optB86b-vdW on r2SCAN geometries predicts that a Ga_{i} center in NbB2 (#191) (remark: not checked against measurements; it pushes an atom of B off its site) has a solution energy of Ga relative to bulk Ga of 8.16 eV.

DFT (r2SCAN) predicts that interstitial S in Al (Fm-3m) (under 1 bar each of H2S and H2, if no compound forms) (remark: not checked against measurements) has a log₁₀ solubility of S (S/host atomic ratio) at 100 °C of -33.3, a log₁₀ solubility of S (S/host atomic ratio) at 400 °C of -19.5 and a log₁₀ solubility of S (S/host atomic ratio) at 800 °C of -13.0.

hybrid DFT (HSE06) gives interstitial H near the HfO2/Ge(001) interface (0.2 Å into the amorphous HfO2 from interface 1, the upper (001) face of Ge against HfO2, bonded to 1 O at charge +1, bonded to 1 O at charge -1) (remark: one site in one model; a metastable level; includes a wider rearrangement of the stack; the H stays a proton, with its electrons on the stack's own atoms; this method missed its lab check) a defect level for the vertical transition from charge 0 to -1, measured from the germanium valence band edge of 0.63 eV, a reorganization energy in the final charge state, q = 0 → -1 of 0.22 eV and a configuration-coordinate difference ΔQ between the 0 and -1 charge states of 4.5 amu^½ Å.

RPBE//rev-vdW-DF2 predicts that the reaction O2* → 2 O* on Ru(10-15) precovered with 1.2 dmbd per nm² (1.69 nm² cell, dmbd: 2,3-dimethylbutadiene) (remark: any barrier to entering the layer is left out) has a saddle-point energy with respect to the gaseous reactant of -2.25 eV.

HISS gives a Hg_{Al} center in corundum (Al2O3) (M_tot = 1 μ_B at q = -2, M_tot = 0 μ_B at q = -3) (remark: such barriers missed their lab check, and real ones can be far lower) a classical electron capture barrier at charge -2 from the configuration coordinate diagram of 0.01 eV and a Marcus activation energy for electron capture by the defect in charge state -2 of 0.01 eV.

DFT-PBEsol predicts that a Cl monomer on bare MgO(100) (remark: not checked against measurements) has an energy of adsorption from the free atom (negative for stable adsorption) of -1.505 eV.

DFT-PBEsol gives a cluster of 6 gold atoms on the otherwise adsorbate-free (110) face of rutile TiO2 (without surface reaction) (remark: the same calculation in r2SCAN+rVV10 missed its lab check; depends on the slab's thickness) a heaped or upright minus flat-lying energy difference of -0.32 eV.

DFT (r2SCAN) gives Co substituting for Ni at the coincidence interface of NiAl(110) with Ta-terminated WC-type TaN(0001) (substituting for Ni 3.1 Å from the interface plane, one solute atom per 1.51 nm², matched at 13:20 surface cells, rotated by 16.1°, TaN strained by 1.5% and -0.6%) (remark: not checked against measurements; an idealized interface, with no sites tried inside the TaN) an impurity segregation energy with respect to a substitutional lattice site in bulk NiAl (negative if bound) of -0.01 eV.

PBE0-D3(BJ) on r2SCAN+rVV10 geometries predicts that the reaction Sn-O + CH3OH → Sn-OCH3 + H-O of one molecule with one Sn-O bond in non-crystalline SnO2 (for one 1.92 Å Sn–O bond chosen for its low-energy transition state, attacked Sn coordinated by 6 O, leaving O by 2 Sn, Sn–O–Sn angle 140°) (remark: a learned potential made the glass) has a theoretical electronic gap of the cell at k = 0 before the gas molecule enters of 3.02 eV and a theoretical Γ-point band gap of the supercell in the pre-reaction complex of 2.93 eV.

B2GP-PLYP-D3(BJ)//ωB97X-D3(BJ) predicts that the gas-phase dissociation NbPhCl4 → NbCl4 + Ph (remark: not checked against measurements) has a BDE at 0 K of 2.37 eV.

r2SCAN+rVV10 gives the band of the rock of CH2 bonded to two C (the lower in wavenumber of 2 such; one mode per cell) at the reacting site after the step Ru(chd)(CO)3 → Ru(chd)(CO)2* + CO (chd = 1,3-cyclohexadiene) on OH-terminated α-cristobalite SiO2(101) with 4.9 single Si-OH groups per nm² (1.6 nm² supercell) (remark: such values missed their lab check in r2SCAN+rVV10; the product may have lower forms) a harmonic vibrational frequency of 816 cm⁻¹ and a harmonic frequency with H replaced by D of 627 cm⁻¹.

DFT (r2SCAN) gives an O atom (bonded to 1 In and 3 Zn; 2.82 Å from the defect) at an O vacancy (charge +2; the missing O was bonded to 2 In and 2 Zn; nearest metals Zn at 2.2 Å, Zn at 2.7 Å, In at 2.8 Å, In at 3.0 Å and Zn at 3.1 Å) in amorphous In-Zn oxide (In:Zn = 1:2) (remark: such values missed their lab check; a learned potential made the glass; the sign means little, as η is near 1) a ¹⁷O quadrupolar coupling constant C_Q of -2.34 MHz and an asymmetry η_Q of the quadrupole coupling tensor of 0.95.

r2SCAN + Landauer transport predicts that Mn at the Σ13 (431)[-111] symmetric tilt grain boundary in bcc Mo (substituting for Mo, 3.95 solute atoms per nm²) (remark: this method missed its lab check on pure metals' clean boundaries; what a magnetic solute adds depends strongly on the functional; the functionals differ on the solute's moment; may not be converged) has a specific resistance of the spin-up channel of 1.80 fΩ m² and a spin-down areal resistance of 1.83 fΩ m².

r2SCAN with half a core hole gives the O atom (of those within 4 Å) whose 1s level changes most at an O vacancy (charge +2) in a-InGaZnO4 (low density, 4.75 g/cc) (remark: such values missed their lab check; a learned potential made the glass; some sites aren't minima in HSE06; some sites include a lasting rearrangement of the glass) a site-to-site variation in the centroid shift of the oxygen K-edge absorption spectrum (1σ, 36 sites) of 0.26 eV, a ⟨ΔE_centroid⟩ (O K-edge XAS, same atom with defect minus without, mean over the 3 sites bonded to 2 Ga and 1 Zn) of -0.04 eV, a ⟨ΔE_centroid⟩ (O K-edge XAS, same atom with defect minus without, mean over the 5 sites bonded to 2 In and 1 Ga) of -0.03 eV, a ⟨ΔE_centroid⟩ (O K-edge XAS, same atom with defect minus without, mean over the 3 sites bonded to 3 In and 1 Zn) of -0.32 eV, a ⟨ΔE_centroid⟩ (O K-edge XAS, same atom with defect minus without, mean over the 6 sites bonded to 1 In and 2 Ga) of -0.21 eV and a ΔE_centroid(O K-edge), defect minus pristine at the same atom, mean of 5 sites bonded to 1 In, 1 Ga and 1 Zn of -0.09 eV.

r2SCAN+rVV10 predicts that the reaction Hf* + 4 Cl* + 4 H2O(g) → Hf vacancy + Hf(OH)4(g) + 4 HCl(g) at a top Hf atom (originally bonded to 4 O and 3 Cl) on chlorinated (-111)-oriented slab of monoclinic HfO2 with 9.2 × 10¹⁴ chlorine atoms per cm² (surface unit cell of 1.31 nm²) (remark: this method missed its lab check on which materials etch; includes the strain of a crowded layer; may include a rearrangement of the surface) has an energy change of the overall reaction per etched atom of 3.01 eV.

HSE06 on r2SCAN geometries gives an O atom (bonded to 3 Ga; 1.93 Å from the defect) at interstitial H (charge +1; as a hydroxyl; nearest metals Zn at 2.3 Å, Ga at 2.4 Å, Ga at 2.9 Å, Zn at 3.0 Å and Ga at 3.1 Å) in amorphous Ga-Zn-O with Ga:Zn = 2:1 (remark: such values missed their lab check; a learned potential made the glass; includes a lasting rearrangement of the glass) a ¹⁷O quadrupolar coupling constant C_Q of 4.27 MHz.

r2SCAN ΔSCF predicts that an O atom (neighbours Zn at 2.06 Å (which has 4 O), Zn at 2.08 Å (4 O), In at 2.13 Å (4 O), In at 2.17 Å (5 O); 2.64 Å from the defect) at an O vacancy holding one H (charge +1; as H on metal; the missing O was bonded to 1 In and 3 Zn; nearest metals Zn at 1.7 Å, Zn at 2.2 Å, In at 2.2 Å, Zn at 2.5 Å and Zn at 3.2 Å) in amorphous In-Zn oxide (In:Zn = 1:3) (remark: not checked against measurements; a learned potential made the glass; without the cell's charged background, about 0.2 eV higher per unit of positive charge) has an O 1s XPS binding energy shift vs. the mean over O atoms in the defect-free film of 0.52 eV.

PBEsol on HSE06 geometries gives the F_{N}–B_{Ga} pair in GaN (charge +1, spin 1/2, about C1 symmetry, nucleus: F with 2 Ga at 1.95 to 1.97 Å, part of the defect, 2.59 Å from the atom with the most spin) (remark: this charge is never the stable one; in a test radical the isotropic part was over 25% off the all-electron value) an a_iso(¹⁹F) of 1177 MHz and an anisotropic ¹⁹F hyperfine constant b (A∥ = a + 2b) of 82.0 MHz.

harmonic transition-state theory on rev-vdW-DF2 predicts that SiH3Cl* → SiH3* + Cl* on Si-terminated NiSi2(111) with 15.6 Si/nm² preadsorbed (1.15 nm² surface supercell) (remark: this method missed its lab check on clean surfaces' barriers) has a log₁₀ of the forward rate constant k_f (s⁻¹) at 200 °C of 4.7, a log₁₀ of the forward rate constant k_f (s⁻¹) at 300 °C of 6.0, a log₁₀ of the forward rate constant k_f (s⁻¹) at 400 °C of 6.9 and a base-10 logarithm of the reactive sticking coefficient at 300 °C of -6.7.

DFT (r2SCAN) predicts that an O atom (neighbours Ga at 1.88 Å (which has 3 O), Zn at 1.93 Å (4 O), Zn at 1.95 Å (4 O), In at 2.29 Å (6 O); 2.81 Å from the defect) at an O vacancy holding two H (charge 0; as two H on metals; the missing O was bonded to 1 In and 2 Ga; nearest metals Ga at 2.1 Å, In at 2.1 Å, Ga at 2.4 Å, Ga at 3.2 Å and In at 3.7 Å) in amorphous In-Ga-Zn oxide (In:Ga:Zn = 3:2:1) (remark: not checked against measurements; a learned potential made the glass; with the core hole its sign may differ) has an initial-state O 1s core-level binding energy shift relative to the O average in the defect-free film of 0.05 eV and a defect-induced initial-state shift in the O 1s binding energy of the same atom of 0.23 eV.

DFT (r2SCAN) predicts that boron trapped by the molybdenum vacancy in Mo3Si (#223) (remark: not checked against measurements) has a common logarithm of the vacancy content per matrix atom that puts half of the B in B–vacancy complexes at 100 °C of -46.0, a common logarithm of the vacancy content per matrix atom that puts half of the B in B–vacancy complexes at 400 °C of -25.7 and a common logarithm of the vacancy content per matrix atom that puts half of the B in B–vacancy complexes at 800 °C of -16.3.

r2SCAN+rVV10 predicts that a K_{Mo} center in 2H-MoTe2 (#194) (remark: this charge state isn't settled) has a potassium Bader net charge at a total defect charge of -3 of 0.61 e.

ωB97M-V/SMD//B3LYP-D4 gives Ge–N bond cleavage in GeF3-NHGe(OH)3 (a cluster model of an oxidized germanium nitride surface) by HF in aqueous solution (3 additional explicit H₂O, etchant at 1 mol L⁻¹, associative reaction path) (remark: this method missed its lab check; in ωB97M-V/SMD it lies below a neighboring minimum, so is no barrier from that side) a G(TS2) − G(separated reactants) for H transfer at 25 °C of 9.0 kJ/mol and a free energy of the third transition state (2 hydrogen transfers) relative to the isolated reactants at 25 °C of 11.6 kJ/mol.

PBE0-D3(BJ) on r2SCAN+rVV10 geometries gives the reaction Al-O + H2O → Al-OH + H-O of one molecule with one Al-O bond in non-crystalline LaAlO3 (at one 1.76 Å bond picked for a low transition state and for a low product, with the attacked Al bonded to 4 O, and the leaving O to 2 Al and 1 La at angles of 95° and 121° to the bond) (remark: a learned potential made the glass; the attacked bond doesn't fully break) a theoretical HOMO–LUMO gap of the transition-state cell at Γ of 6.04 eV and a theoretical HOMO–LUMO gap of the product cell at Γ of 6.10 eV.